First-principles data

Task: estimate the r2SCAN result for the AuNb3(001) surface (space group P4/mmm).
Answer: non-dissociative H2O adsorption energy with the r2SCAN functional -0.71 eV

Task: estimate the r2SCAN result for the Ta2SiB3(010) surface (space group Cmcm).
Answer: non-dissociative H2O adsorption energy with the r2SCAN functional -0.26 eV

Task: estimate the r2SCAN result for the (100) surface of Hf12Re3Os6Ag5 (space group Cmmm).
Answer: non-dissociative H2O adsorption energy with the r2SCAN functional -0.28 eV

Task: estimate the r2SCAN result for the Pt5Ni2Co2(001) surface (space group I4/mmm).
Answer: non-dissociative H2O adsorption energy with the r2SCAN functional -0.28 eV

Q: What does r2SCAN give for the Nb3Sb(100) surface (space group Pm-3n)?
A: The non-dissociative H2O adsorption energy with the r2SCAN functional is -0.82 eV.

Q: What does r2SCAN give for the (112) surface of NiPt6Al (space group P4/mmm)?
A: The non-dissociative H2O adsorption energy with the r2SCAN functional is -0.69 eV.

Q: What does r2SCAN give for the Ga4Ni12B(111) surface (space group Im-3m)?
A: The non-dissociative H2O adsorption energy with the r2SCAN functional is -0.53 eV.

Q: What does r2SCAN give for the (001) surface of Co3RuPd2 (space group P4mm)?
A: The non-dissociative H2O adsorption energy with the r2SCAN functional is -0.35 eV.

Q: What does r2SCAN give for the AgTi2N(0001) surface (space group P-3m1)?
A: The non-dissociative H2O adsorption energy with the r2SCAN functional is -0.29 eV.

Task: estimate the r2SCAN result for the Rh17Nb4Te4(100) surface (space group Cm).
Answer: non-dissociative H2O adsorption energy with the r2SCAN functional -0.29 eV

Q: What does r2SCAN give for the (0001) surface of Hf8In4N5 (space group R-3m)?
A: The non-dissociative H2O adsorption energy with the r2SCAN functional is -0.26 eV.

Task: estimate the r2SCAN result for the GaZn2O2N(010) surface (space group Cmc21).
Answer: non-dissociative H2O adsorption energy with the r2SCAN functional -1.28 eV

Task: estimate the r2SCAN result for the Zn8Ni2Li3(110) surface (space group I-43m).
Answer: non-dissociative H2O adsorption energy with the r2SCAN functional -0.69 eV

Task: estimate the r2SCAN result for the Nb2Ta5Ge4C4(001) surface (space group P2/m).
Answer: non-dissociative H2O adsorption energy with the r2SCAN functional -0.15 eV

Task: estimate the r2SCAN result for the W3TaSi8(100) surface (space group P4/mmm).
Answer: non-dissociative H2O adsorption energy with the r2SCAN functional -0.92 eV

Task: estimate the r2SCAN result for the Ga2Pt5(112) surface (space group Ibam).
Answer: non-dissociative H2O adsorption energy with the r2SCAN functional -0.58 eV

Task: estimate the r2SCAN result for the Au2MoTi2(001) surface (space group I4/mmm).
Answer: non-dissociative H2O adsorption energy with the r2SCAN functional -0.30 eV

Q: What does r2SCAN give for the Bi5Se8(100) surface (space group F-43m)?
A: The non-dissociative H2O adsorption energy with the r2SCAN functional is -0.35 eV.

Q: What does r2SCAN give for the Cu49Ni2Ge6(0001) surface (space group R-3)?
A: The non-dissociative H2O adsorption energy with the r2SCAN functional is -0.30 eV.

Q: What does r2SCAN give for the (0001) surface of Nb2CBi (space group P-3m1)?
A: The non-dissociative H2O adsorption energy with the r2SCAN functional is -0.10 eV.

Task: estimate the r2SCAN result for the ScHf2Ge4VSe12(001) surface (space group Pm).
Answer: non-dissociative H2O adsorption energy with the r2SCAN functional -0.25 eV

Q: What does r2SCAN give for the Sn2Zn7MgPb2O8(001) surface (space group P1)?
A: The non-dissociative H2O adsorption energy with the r2SCAN functional is -0.63 eV.

Q: What does r2SCAN give for the AuPdW4Ta2(001) surface (space group Pmma)?
A: The non-dissociative H2O adsorption energy with the r2SCAN functional is -0.41 eV.

Q: What does r2SCAN give for the AlCsSi(001) surface (space group P4/nmm)?
A: The non-dissociative H2O adsorption energy with the r2SCAN functional is -0.59 eV.